Computed values

We ran PBE0-D3(BJ)/SMD//B3LYP-D4 on Si–Cl scission by aqueous OH⁻ in Si(OSiH3)2(OH)-Cl (cluster model for residual chlorine in SiO2) (explicit solvation by 3 extra waters, 1 molar etchant, direct channel, not via an adduct) (remark: this method missed its lab check) and found that its Gibbs free energy of the reactant complex relative to the separated reactants at 25 °C is -30.6 kJ/mol, its free-energy barrier from the separated reactants at 25 °C for forming Si–O and breaking Si–Cl with 3 H transfers is 23.0 kJ/mol and its G_rel of the product complex (25 °C, reference: infinitely separated reactants) is -112.7 kJ/mol.
When the gas-phase reaction SnMe3(NMe2) → SnMe3 + NMe2 is calculated with a collision-limit estimate on PBE0-D3(BJ) (remark: not checked against measurements), the log10(k∞,max/s⁻¹) at 200 °C is -8.4, the log10(k∞,max/s⁻¹) at 300 °C is -3.6 and the log10(k∞,max/s⁻¹) at 400 °C is -0.2.
When a single Pt adatom on Rh(100) is calculated with r2SCAN+rVV10 (remark: this method missed its lab check on barriers; the program warned about an electronic state), the minimum activation energy for surface diffusion by hopping is 1.019 eV and the exchange diffusion barrier with a surface atom is 1.112 eV.
When an O atom (bonded to 1 In, 1 Ga and 1 Zn at 1.84 to 2.05 Å) (the higher in coupling of 2 such) in amorphous In-Ga-Zn oxide (In:Ga:Zn = 2:2:1) (defect-free, quenched sample 6) is calculated with HSE06 on r2SCAN geometries (remark: such values missed their lab check; a learned potential made the glass), the ¹⁷O quadrupole coupling C_Q (eQV_zz/h) is 5.66 MHz.
When the initial uptake of RuO4 after the inhibitor N,N-dimethylaniline (100 Pa; a full layer wherever it stays) on bare TiN(100) compared with a-Si3N4 terminated by 4.3 NH2 and 4.3 NH groups per nm² (precursor supplied at 10 Pa) is calculated with transition-state theory on rev-vdW-DF2//r2SCAN+rVV10 (no better than guessing on published processes) (remark: this method missed its lab check on sticking probabilities; first steps on ideal surfaces, not a film's selectivity; one patch of a glass that a learned potential made; the limits are for a further step that takes 1 s or no time; the slab has a lower form; this approach missed its lab check on selectivity), the lower bound of log10 of the TiN(100)-to-Si3N4 uptake-rate ratio at 350 °C is 7.8 and the upper bound on log10(r_TiN(100)/r_Si3N4) at 350 °C is 10.1.
We ran DFT-PBEsol on rutile TiO2 with 3 substitutional Ga_Ti and 1 interstitial Ga in 12 formula units (most stable configuration found, cell and ions fully relaxed, P1 symmetry, ideal rutile axes (a ≤ b)) (remark: the same calculation in PBEsol on the r2SCAN+rVV10 structure missed its lab check; the rutile cell can't hold a distortion that may lower it) and found that its ε∞,aa is 5.89, its high-frequency dielectric constant along b is 5.88 and its c-axis electronic dielectric constant is 6.91.
When a neutral P atom on Si's site in H-covered Si(001)-2×1, strained by +1.5% in its plane (2.44 nm² cell) is calculated with HSE06-D3(BJ)//r2SCAN+rVV10 (remark: r2SCAN+rVV10 missed its lab check; its electronic state is in doubt), the E_seg, 9th → 6th layer (negative if favorable) is -0.02 eV and the segregation energy from the ninth atomic layer to the top atomic layer, with that site's H gone to the gas as ½ H2 (negative if favourable) is -0.60 eV.
When the nonpolar orthorhombic Pbcn polymorph of Hf0.5Zr0.5O2 at an Ti cation fraction of 37.5% (zero stress, one Ti12Hf10Zr10O64 special quasirandom structure (SQS)) is calculated with r2SCAN+rVV10 (remark: not checked against measurements), the shortest pseudocubic lattice parameter is 4.810 Å, the middle pseudocubic lattice parameter is 5.076 Å and the largest of the three pseudocubic cell lengths is 5.617 Å.
When the etch step (*O)SiF3 + HCl(g) + H2O(g) → *OH + H2O(g) + SiClF3(g) (HCl breaking the last Si-O back bond, with H2O as the proton's relay; once the site has reacted with 1 HF) on low-quartz SiO2 (0001) surface covered with geminal silanols at 9.7 OH groups per nm² (simulation box with 1.44 nm² in-plane area) is calculated with HSE06-D3(BJ)//r2SCAN+rVV10 with a ωB97M-V cluster correction (remark: not checked against measurements; a better way to the gas may need less), the ΔE for desorbing both volatile reaction products is 1.30 eV.
We ran r2SCAN+rVV10 on the etch step *ZrF5 + *O + HF(g) + H2O(g) → *ZrF5-F + *O-H + H2O(g) (HF splitting its H-F bond over ZrF5 and O, with H2O as the proton's relay) on surface-fluorinated monoclinic ZrO2(-111) (F coverage: 18.0 atoms/nm²) (periodic surface cell, 1.33 nm² in area) (remark: other bonds change too; the product isn't quite the equation's; the surface is metastable, as it has a lower form) and found that its change in zero-point energy from the separated reactants to the separated products is 0.12 eV.
When the reaction Si-N + NH3 → Si-NH2 + H-N of one molecule with one Si-N bond in hydrogenated amorphous silicon carbonitride (SiCN:H) with 21% H (modelled as Si46N32C26H28) (at one 1.73 Å bond picked as typical, with the attacked Si bonded to 1 H, 2 N and 1 C, and the leaving N to 3 Si at angles of 123° and 126° to the bond) is calculated with PBE0-D3(BJ) on r2SCAN+rVV10 geometries (remark: barely checked against measurements; the glass is a bond-switching model; this glass's gap and easiest reactions may be those of defects; probably about 0.2 eV too low, to judge by coupled cluster on molecules; the attacked bond doesn't fully break), the barrier height ΔE‡ relative to the infinitely separated molecule and glass is 2.53 eV.
We ran HSE06 on r2SCAN geometries on an In atom (neighbours O at 2.05, 2.08, 2.08 and 2.21 Å; nearest metal Ga at 3.08 Å; 2.44 Å from the defect) at an O vacancy (charge +1; the missing O was bonded to 2 In and 1 Ga; nearest metals Ga at 1.8 Å, In at 2.3 Å, In at 2.4 Å, Ga at 3.2 Å and In at 3.4 Å) in amorphous InGaZnO4 of low density (5.24 g/cm³) (remark: a learned potential made the glass; this form is never the stable one in HSE06) and found that its local s spin magnetization inside the PAW sphere is 0.005 electrons, its l = 1 projected spin population in the atom's PAW augmentation sphere is 0.003 electrons and its d-orbital spin population in the atom's PAW sphere is 0.003 electrons.
When ε-Cu3Sn (Pmmn) ((011) top surface, current along [100], single crystal with fully diffuse surfaces, with the a axis shorter than b) is calculated with r2SCAN + a Boltzmann size-effect model (remark: not checked against measurements; its bulk resistivity comes from a calculation that missed its lab check), the 295 K resistivity of a 5 nm-thick film is 13.0 μΩ-cm, the 295 K resistivity of a 10 nm-thick film is 9.39 μΩ-cm and the 295 K resistivity of a 20 nm-thick film is 7.38 μΩ-cm.
We ran rev-vdW-DF2//r2SCAN+rVV10 on the reaction O(surface) + Br2(g) → 2 Br(surface) + 1/2 O2(g) on α-Al2O3(0001) (initially bare) after replacement of 0.7 O/nm² with 2 Br per O (periodic surface cell, 1.37 nm² in area) (remark: not checked against measurements) and found that its mean differential reaction energy over the range from zero to this coverage is -0.13 eV.
We ran DFT-PBEsol on GaN:Mg,Zr (4.17 and 4.17 cat%, respectively), layered hexagonal structure with the layers fixed flat (zero stress, one Ga44Mg2Zr2N48 special quasirandom structure (SQS)) (remark: the same calculation in HSE06 missed its lab check) and found that its calculated energy gap (counting any defect levels) is 1.38 eV.
When NiO(CH2CHCH2)* → Ni(CH2CHCH2)* + O* on Ni(111) is calculated with harmonic transition-state theory on RPBE//rev-vdW-DF2 (remark: the saddle has no imaginary mode on a rigid slab), the log10 k_fwd (s⁻¹) at 200 °C is 8.6, the log10 k_fwd (s⁻¹) at 300 °C is 9.3, the log10 k_fwd (s⁻¹) at 400 °C is 9.8 and the log10 kb (s⁻¹ per site, unit coverages) at 300 °C is 6.2.